DFT results

When CS2 (Cmce) is calculated with HSE06+D3, the computed minimum direct band gap is 4.255 eV, the hole conductivity effective mass (directional harmonic mean) is 1.620 m_e and the median ħω of optical transitions is 5.285 eV.